DFT results

## HfO2 (space group Pca21, #29), Ti dopant on a Hf site complexed with a Zr dopant on a Hf site, charge -2, spin 1, about C1 symmetry, nucleus: Hf with 7 O at 2.06 to 2.22 Å, 3.45 Å from the atom with the most spin
HSE06 results
remark: hardly checked against measurements for such a metal; the electron may be partly the host's own; the isotropic part lacks core polarization
isotropic ¹⁷⁷Hf hyperfine coupling a: 3.70 MHz
axial ¹⁷⁷Hf hyperfine coupling b (A∥ = a + 2b): -0.14 MHz